Computed values

A Ga atom (bonded to 4 O; 3.92 Å from the defect) at an O vacancy holding one H (charge -1; as H on metal; the missing O was bonded to 1 In, 1 Ga and 1 Zn; nearest metals Ga at 1.4 Å, In at 1.7 Å, Zn at 2.2 Å, Zn at 3.3 Å and In at 3.5 Å) in InGaZnO4 with an amorphous structure was studied in r²SCAN (remark: not checked against measurements; a learned potential made the glass; metals trap two of the electrons, and in HSE06 such forms are almost never as stable as charge +1; without the cell's charged background, about 0.2 eV higher per unit of positive charge; with the core hole its sign may differ), where its Ga 1s binding energy shift without final-state effects, relative to the Ga average in the defect-free film equals 0.16 eV and its Ga 1s BE shift (initial state only, same atom, defective minus pristine) equals 0.07 eV.
an extra carbon atom in an interstitial position near the SiO2/SiC(1-100) boundary (4H polytype) (1.1 Å into the amorphous SiO2 from interface 1, bonded to 1 C + 1 O at charge +2, bonded to 1 O + 2 Si at charge -2) was studied in HSE (remark: one site in one model; one charge is only metastable; includes a wider rearrangement of the stack; the defect moves or rebonds away from this site; this method missed its lab check; includes rebonding), where its Franck–Condon level for -2 → -1 above the valence band top of 4H-SiC equals 2.16 eV, its lattice relaxation energy following the vertical -2 → -1 transition equals 1.33 eV and its mass-weighted distortion ΔQ (-1/-2) equals 8.7 amu^½ Å.
Within rev-vdW-DF2, Cl-doped puckered SnSe monolayer, Cl on the Se sublattice, free-standing (remark: depends on the cell's size; not checked against measurements) is found to have a formation energy of the neutral defect relative to gas-phase Cl2 and solid Se of -0.13 eV.
Within B3LYP-D4/C-PCM, hydrolytic cleavage of the indium–phosphorus bond of the InP model compound In(OH)2(H2O)-PH2 by H2O in an aqueous medium (no further explicit waters, etchant at 1 mol/L, hydrolysis) (remark: this method missed its lab check; a lower path may exist; the metal has fewer neighbors than in many solids, so may react far more easily than its film; the metal may hold too few waters; ωB97M-V's barriers on metals are below measured ones) is found to have a Gibbs free energy rise ΔG (25 °C, between the two barrier-defining points of ωB97M-V) of 141.6 kJ mol⁻¹.
gaseous In(hmds)⁺ (doublet, cation of: (bis(trimethylsilyl)amido)indium) was studied in ωB97X-D3(BJ), where its Hirshfeld charge on In equals 0.55 e, its Hirshfeld charge on the bis(trimethylsilyl)amido ligand equals 0.45 e, its Hirshfeld spin density on In equals 0.02 and its Hirshfeld spin population on the bis(trimethylsilyl)amido ligand equals 0.98.
the gas-phase dissociation tBuF⁺ → CH3CFCH3 + CH3⁺ (parent molecule: tert-butyl fluoride) was studied in ωB97M-V//ωB97X-D3(BJ) (remark: not checked against measurements), where its energy change on dissociation at 0 K equals 3.18 eV.
Within CCSD(T)//ωB97X-D3(BJ), the C2H4⁺ + Ni⁻ ion-pair channel in gas-phase electron–Ni(C2H4) collisions (remark: not checked against measurements; some of this molecule's thresholds have a large triples correction) is found to have a 0 K thermochemical threshold energy of 10.92 eV.
SiMeCl3 adsorbed on hydroxylated monoclinic HfO2(-111), with 2.3 terminal OH and 2.3 bridging OH per nm² (molecular adsorption, coverage 0.76 nm⁻²) was studied in ωB97M-V//r2SCAN+rVV10 (remark: not checked against measurements; at best metastable, as a reacted form is lower in r2SCAN+rVV10), where its adsorption energy, negative when adsorption is favourable equals -1.43 eV.
the surface step MoCl* + H* → Mo* + HCl* on the Mo(321) surface was studied in RPBE//rev-vdW-DF2 (remark: this method puts whole depositions too far uphill), where its reaction energy E_rxn, non-interacting separate adsorbates equals 2.66 eV.
Within LAK on r2SCAN geometries, an O atom (bonded to 2 Ga and 1 Zn at 1.85 to 2.06 Å) in amorphous mixed oxide of indium, gallium and zinc in the atomic proportions 1:1:2 (defect-free, melt-quenched sample 3) (remark: such values missed their lab check; a learned potential made the glass) is found to have a NQCC C_Q for ¹⁷O of 1.59 MHz.
Within r2SCAN+rVV10, a H interstitial defect in trigonal Te in P3_121 is found to have a QTAIM charge of the H atom with the defect in the +1 charge state of -0.15 e and a QTAIM charge of the H atom with the defect in the -1 charge state of -0.10 e.
Within HSE06 on r2SCAN geometries, an In atom (bonded to 4 O and 1 H; to 5 O without the defect; 2.16 Å from the defect) at an O vacancy holding one H (charge +1; as H on metal; the missing O was bonded to 3 In; nearest metals In at 2.1 Å, In at 2.3 Å, In at 2.5 Å, In at 3.1 Å and In at 3.2 Å) in amorphous In-Zn oxide (In:Zn = 5:1) (remark: such values missed their lab check, which had only other elements; a learned potential made the glass) is found to have a ¹¹⁵In quadrupolar coupling constant C_Q of 472 MHz.
Within B3LYP-D4/C-PCM with no outer waters, aqueous-phase [Al(C6H13NO4)(OH)(H2O)4]2+ (octahedral, singlet, ligand bound by 1 carboxyl O, protonated at alcohol O ×2 and amine N; ligand, in any protonation state: bicinate) is found to have a bond distance d(O–H) for the H with the most positive atomic charge of 0.972 Å, a ZPVE of 849.1 kJ mol⁻¹ and a CN(Al) of 6.
Within r²SCAN, an O atom (bonded to 1 In and 2 Ga; 2.62 Å from the defect) at an O vacancy holding one H (charge -1; as H on metal; the missing O was bonded to 4 In; nearest metals Ga at 1.7 Å, In at 1.7 Å, In at 1.8 Å, In at 3.2 Å and Zn at 3.6 Å) in amorphous mixed oxide of indium, gallium and zinc in the atomic proportions 4:1:1 (remark: not checked against measurements; a learned potential made the glass; it may ionize in a larger cell; metals trap two of the electrons, and in HSE06 such forms are almost never as stable as charge +1; without the cell's charged background, about 0.2 eV higher per unit of positive charge; with the core hole its sign may differ) is found to have an O 1s binding energy shift without final-state effects, relative to the O average in the defect-free film of -0.28 eV and an O 1s BE shift (initial state only, same atom, defective minus pristine) of 0.05 eV.
Within transition-state theory on rev-vdW-DF2//r2SCAN+rVV10, the reaction MoF6 → MoF5* + F* on clean Co(0001) (0.84 nm² supercell, gas pressure 10 Pa) (remark: this method missed its lab check on sticking probabilities; other bonds change too) is found to have a log10 of the rate constant of the reverse reaction in s⁻¹ at 250 °C of 4.8.
Within LDA on r2SCAN+rVV10 geometries, a free-standing (001) film of 6 cation layers cut from polar orthorhombic (Pca21) HfO2 (polar axis c, 1×2 cell, with 2 × (OH⁻ added on the positive face and H⁺ added on the negative face), doped with 2 Al for Hf and 1 O vacancy per 52 Å² cell, dopants in the middle layers) (remark: not checked against measurements; the doped film is only metastable; sensitive to the arrangement of H; its sign can depend on which middle layer the dopants took) is found to have a vacuum-level offset of the doped film minus that of the undoped film (positively polarized surface relative to negatively polarized surface) of -0.36 eV.